[WO2(OH)2(H2O)2](aq) + C7H6O3 ⇌ [WO(C7H4O3)(OH)2(H2O)](aq) + 2 H2O, ligand, in any protonation state: salicylate | r2SCAN-D4/SMD//B3LYP-D4 with 12 explicit outer waters (remark: not checked against measurements, and ωB97M-V/SMD's mean absolute error on binding constants is 2.5 log units) | log10 of the equilibrium constant at 25 °C: 2.3
1:1 reaction of aqueous [MoO4]²⁻ with dissolved C6H6O3 yielding [MoO3(C6H5O3)(OH)]²⁻, ligand, in any protonation state: maltolate | r2SCAN-D4/SMD//B3LYP-D4 with no outer waters (remark: not checked against measurements, and ωB97M-V/SMD's mean absolute error on binding constants is 9.3 log units) | log10 of the equilibrium constant at 25 °C: -4.6
aqueous-phase ligand substitution step [Ge(C2H3O2)(OH)5]²⁻ + C2H4O2 ⇄ [Ge(C2H3O2)2(OH)4]²⁻ + H2O, ligand, in any protonation state: acetate | LC-ωPBE-D3(BJ)/SMD//B3LYP-D4 with no outer waters (remark: not checked against measurements, and ωB97M-V/SMD's mean absolute error on binding constants is 9.3 log units) | log10 of the equilibrium constant at 25 °C: 3.9
aqueous equilibrium [MoO(OH)3(H2O)] + NO3⁻ + H⁺ ⇌ [MoO(NO3)(OH)2(H2O)2], ligand, in any protonation state: nitrate | r2SCAN-D4/SMD//B3LYP-D4 with 12 explicit outer waters (remark: not checked against measurements, and ωB97M-V/SMD's mean absolute error on binding constants is 2.5 log units) | log10 of the equilibrium constant at 25 °C: -1.0